Compound	Symmetry	System	Functional	Result
NbBiBa2O6	C2/m	uniaxially strained by +1.6% along [001], zero transverse strain	MACE-MPA-0+D3(BJ) (machine-learned potential)	energy relative to the unstrained cell 2.809 meV/atom; uniaxial stress, positive in tension 3.437 GPa
PbBrI	R-3m	+2% biaxial strain parallel to (0001), zero out-of-plane strain	r²SCAN+D3(BJ)	energy relative to the unstrained cell 3.676 meV/atom; mean in-plane stress, positive in tension 0.721 GPa